Calculated properties

According to optB88-vdW//rev-vdW-DF2, the reaction Rh(EtCp)(cod)* → Rh(cyclo[CH2CH2CHCHCH2CHCHCH])(EtCp)* + H* on Rh(111) precovered with 7.6 O per nm² (1.57 nm² cell, cod: 1,5-cyclooctadiene) (remark: the same calculation in rev-vdW-DF2 missed its lab check on clean surfaces' barriers; includes a transfer of charge that depends on the cell, and is probably overstated; the layer has a lower arrangement that the search missed; the layer rearranges into a higher form than its reference, and a lower one may exist; the search may have missed a lower arrangement of the layer) has an activation barrier from the adsorbed reactant of 1.09 eV.
According to PBEsol ΔSCF on HSE06 geometries, a C atom (bonded to 2 C at 1.64 to 1.65 Å and 1 Si at 1.82 Å; 0.7 Å from the defect's centre; 1.2 Å into the 4H-SiC from the interface) at a Si vacancy (charge -2; 0.7 Å into the 4H-SiC from the interface) in a stack of SiO2 film on (11-20)-oriented 4H-SiC (remark: atoms' shifts narrowly missed their lab check; one small model of the interface; atoms move off their sites; not converged with the cell's size) has a core-level C 1s binding-energy shift (relative to the mean line inside the 4H-SiC without the defect) of 0.70 eV, an initial-state part of the C 1s shift (relative to the mean line inside the 4H-SiC without the defect) of 0.90 eV and a final-state (screening) part of the C 1s shift (relative to the mean line inside the 4H-SiC without the defect) of -0.20 eV.
At the HSE level, Al-site Hf complexed with a vacancy on the N sublattice in wurtzite AlN (total magnetization (μB): 2 for q = 0, 1 for q = -1) shows a transition level above valence band (0/-1) of 4.28 eV and a transition level below conduction band (0/-1) of 1.32 eV.
According to HSE06 on r²SCAN geometries, an O atom (bonded to 3 Ga; 2.80 Å from the defect) at interstitial H (charge -1; as H on metal; nearest metals Ga at 1.5 Å, Zn at 2.0 Å, Ga at 3.0 Å, Ga at 3.3 Å and Ga at 3.3 Å) in amorphous GaZnO_x (Ga/Zn = 5/1) (remark: such values missed their lab check; a learned potential made the glass; usually not the lowest form at this charge; includes a lasting rearrangement of the glass) has a quadrupole coupling C_Q of ¹⁷O of 4.94 MHz.
At the r²SCAN+rVV10//rev-vdW-DF2 level, the surface reaction MoO2Br2_ads → MoO2Br_ads + Br_ads on Mo(110) with 14.3 × 10¹⁴ cm⁻² of preadsorbed Zn (supercell area of 1.12 nm²) (remark: the same calculation in rev-vdW-DF2 missed its lab check on clean surfaces' barriers) shows an activation barrier from the adsorbed reactant of 0.01 eV, an energy of the transition state relative to the gas-phase reactant of -1.81 eV and an energy of the transition state less that on the clean surface, both relative to the gas of 3.94 eV.
According to r²SCAN+rVV10//rev-vdW-DF2, HCOOH adsorbed on the Ir(111) surface with 3.1 preadsorbed acetylacetonate ligands per nm² (1.61 nm² cell, acac: acetylacetonate) (remark: the same calculation in rev-vdW-DF2 missed its lab check on clean surfaces; the layer rearranges into a lower form than its reference; the layer has a lower arrangement that the search missed; the search may have missed a lower arrangement of the layer; the clean surface's cell may differ in width; it binds differently on the clean surface) has a change in adsorption energy from the clean surface (positive if weaker) of 0.22 eV.
At the r²SCAN level, a free-standing 1.25 nm diameter [0001] nanowire of Pt2Al3 (P-3m1) (40 atoms per repeat, as Al24Pt16) (remark: this method missed its lab check on elements' work functions) shows a work function of 4.62 eV.
According to optB88-vdW//rev-vdW-DF2, the elementary step HCOOH* → HCOO* + H* on CO-covered Ru(0001) with 5.9 preadsorbed CO per nm² (supercell area of 1.02 nm²) (remark: the same calculation in rev-vdW-DF2 missed its lab check on clean surfaces' barriers) has an activation barrier from the adsorbed reactant of 0.36 eV, a reverse activation barrier from the separately adsorbed products of 1.30 eV and an energy of the transition state less that on the clean surface, both relative to the gas of -0.04 eV.
At the r²SCAN+rVV10 + harmonic transition-state theory on rescaled rev-vdW-DF2 geometries and vibrations level, H diffusion toward the bulk at the Mo/Si-terminated (110) face of MoSi2 in its tetragonal form (H coverage 1.9 × 10¹⁴ cm⁻², on-surface → subsurface (to 2.15 Å depth), lowest-energy site for each, w/o tunneling) (remark: not checked against measurements) shows a log10 of the rate constant in s⁻¹ (200 °C) of -2.7, a log10 of the rate constant in s⁻¹ (300 °C) of 0.0 and a log10 of the rate constant in s⁻¹ (400 °C) of 1.8.
According to r²SCAN, an O atom (bonded to 2 Ga and 1 Zn; to 2 Ga and 2 Zn without the defect; 2.99 Å from the defect) at an O vacancy holding one H (charge +1; as H on metal; the missing O was bonded to 2 Ga and 2 Zn; nearest metals Ga at 1.7 Å, Ga at 2.2 Å, Zn at 2.5 Å, Zn at 2.5 Å and Zn at 2.9 Å) in amorphous Ga-Zn oxide (Ga:Zn = 2:1) (remark: such values missed their lab check; a learned potential made the glass) has a quadrupole coupling C_Q of ¹⁷O of 3.22 MHz and a field-gradient asymmetry η of 0.50.
At the r²SCAN level, rock salt Al0.75Sc0.25N with As on 4.17% of the anion sites (cell and ions relaxed to zero stress, single Al36Sc12N46As2 SQS cell) (remark: the same calculation in r2SCAN+rVV10 missed its lab check) shows an energy relative to the wurtzite phase of 311.5 meV per formula unit.
According to DD-PBE0 on HSE06 geometries, Si-site Cu in 3C-SiC (3C polytype, charge 0, spin 3/2, about Td symmetry, nucleus: Si with 4 C at 1.88 to 1.89 Å, 6.17 Å from the atom with the most spin, mean of 12 alike) has a net spin on the atom (in its Voronoi cell) of 0.003 electrons.
According to optB88-vdW//rev-vdW-DF2, the reaction CH3I* → CH3* + I* on Al/Cu-terminated θ-CuAl2(101) (remark: the same calculation in rev-vdW-DF2 missed its lab check) has an activation barrier from the adsorbed reactant of 0.61 eV and an energy of the transition state relative to the gas-phase reactant of 0.14 eV.
At the HSE level, an H atom in an interstitial position near the boundary between orthorhombic HfO2(100) and amorphous SiO2 (site in a-SiO2 at 0.7 Å from interface no. 1, bound to 1 O in the +1 state and to 1 Si in the -1 state) (remark: one site in one model) shows a net spin moment (charge state +1) of 0.00 μB, a length of the H atom's shortest bond, to O (charge state +1) of 0.967 Å and an intrinsic atomic orbital (IAO) charge of the H atom (charge state +1) of 0.41 e.
According to r²SCAN + harmonic transition-state theory, N_{i} migration in NiSi2 (Fm-3m, no. 225) (N2 atmosphere at 1 bar, treated as a dilute solid solution with no compound precipitation) (remark: not checked against measurements) has a log10 of the permeability in atoms/(m s) (100 °C) of -6.7, a log10 of the permeability in atoms/(m s) (400 °C) of 4.8 and a log10 of the permeability in atoms/(m s) (800 °C) of 10.0.
At the PBEsol ΔSCF on HSE06 geometries level, an added Hf atom (bonded to 6 O at 2.02 to 2.17 Å; 2.0 Å into the amorphous InGaZn4O7 from the interface) at Hf on Zn's site with added H (charge +3; 3.5 Å into the amorphous InGaZn4O7 from the interface) in a stack of amorphous HfO2 on amorphous InGaZn4O7 (remark: atoms' shifts narrowly missed their lab check; one small model of the interface; includes a wider rearrangement of the stack; the frozen core made Hf's shifts 21% too large in test molecules; includes this model's interface dipole) shows a core-level Hf 4f binding-energy shift (relative to the mean line inside the amorphous HfO2 without the defect) of 0.21 eV, an initial-state part of the Hf 4f shift (relative to the mean line inside the amorphous HfO2 without the defect) of 0.24 eV and a final-state (screening) part of the Hf 4f shift (relative to the mean line inside the amorphous HfO2 without the defect) of -0.03 eV.
According to HSE, Ga-site B complexed with a vacancy on the Ga sublattice in wurtzite GaN (P6_3mc, no. 186) (lowest-energy configuration for each charge state) (remark: the spin is unsure; not checked against measurements) has a change in formation energy at a hydrostatic volume change of +1.5% (charge 0) of 169 meV, a change in formation energy at +2% biaxial strain in the (001) plane (charge 0) of 234 meV and a change in formation energy at +1% strain under uniaxial stress along [100] in the most favourable orientation (charge 0) of 6 meV.
According to transition-state theory with Eckart tunneling on CCSD(T)//ωB97X-D3(BJ), AlH(CH3)2 + (CH3)3CNH2 → Al((CH3)3CNH)(CH3)2 + H2 (protonolysis, gas phase) (remark: the same calculation in ωB97M-V missed its lab check on rates) has a log10 of the rate constant in cm³ molecule⁻¹ s⁻¹ (100 °C, high-pressure limit) of -15.9, a log10 of the rate constant in cm³ molecule⁻¹ s⁻¹ (200 °C, high-pressure limit) of -15.8, a log10 of the rate constant in cm³ molecule⁻¹ s⁻¹ (300 °C, high-pressure limit) of -15.7 and a log10 of the rate constant in cm³ molecule⁻¹ s⁻¹ (400 °C, high-pressure limit) of -15.5.
According to r²SCAN+rVV10 on rescaled r²SCAN geometries, S bound to the N vacancy in ZrN (Fm-3m, no. 225) (sulfur with 6 Zr in its first coordination shell) (remark: not checked against measurements; the lowest interstitial has a host atom off its site, which may take a high barrier to reach; in the undisturbed crystal it would dissolve less, bind to vacancies much more strongly and perhaps move faster; the small cell strains the interstitial, raising its energy) has a binding energy of interstitial S to the vacancy (positive if they attract, without zero-point energy) of 5.97 eV and a binding energy of interstitial S to the vacancy (positive if they attract, with zero-point energy from r2SCAN) of 5.97 eV.
According to HSE, interstitial O near the SiO2/Si0.75Ge0.25(110) interface, with Si0.75Ge0.25 strained to match Si (0.3 Å inside the Si0.75Ge0.25 from interface no. 1, bonded to 2 Si for the 0 charge state, to 2 Si for the -2 charge state) (remark: one site in one model; one charge is only metastable; this method missed its lab check; includes rebonding) has a mass-weighted displacement ΔQ between the charge states (0/-2) of 11.3 amu^½ Å.
At the GGA-PBEsol level, the tetragonal P42/nmc phase of ZrO2 with 12.5% of its cations replaced by Al, one adjacent cation plane after another along the c axis of the polar phase, and 3.12% of its O atoms removed for charge neutrality (Zr28Al4O62 supercell, zero stress) (remark: not checked against measurements; the atoms moved further after the cell was relaxed, which leaves some stress) shows a shortest edge of the pseudocubic cell of 5.025 Å, a middle edge of the pseudocubic cell of 5.054 Å and a longest edge of the pseudocubic cell of 5.161 Å.
According to LC-ωPBE-D3(BJ)/SMD//B3LYP-D4 with no outer waters, the aqueous conversion of [Cd(C6H4O2)2(H2O)2]²⁻ (distorted trigonal bipyramidal, singlet, ligand bound by 3 phenolic O) to [Cd(C6H4O2)(C6H5O2)(OH)]²⁻ (tetrahedral, singlet, ligand bound by 3 phenolic O, protonated at phenolic O) (balanced by liquid water; ligand, in any protonation state: catecholate) (remark: not checked against measurements) has a standard Gibbs energy change at 25 °C of -14.8 kJ/mol.
According to LAK on r²SCAN geometries, an In atom (bonded to 6 O at 2.12 to 2.34 Å) in amorphous InGaO_x (In/Ga = 2/1) (pristine, quenched model 8) (remark: such values missed their lab check, which had only other elements; a learned potential made the glass) has a quadrupole coupling C_Q of ¹¹⁵In of -216 MHz.
According to r²SCAN-D4/SMD//B3LYP-D4, Si nitride Si-N bond cleavage by HF2⁻ (SiF3-NHSiH3 cluster, aqueous phase) (1 M etchant, 6 more waters treated explicitly, associative channel) (remark: this method missed its lab check) has a Gibbs energy of the fourth transition state relative to the separated reactants (Si-F forms, 25 °C) of 12.6 kJ/mol, a Gibbs energy of the fourth intermediate relative to the separated reactants (adduct, 25 °C) of -48.1 kJ/mol, a Gibbs energy of the fifth transition state relative to the separated reactants (Si-N breaks and H transfer, 25 °C) of -26.8 kJ/mol and a Gibbs energy of the product complex relative to the separated reactants (25 °C) of -51.2 kJ/mol.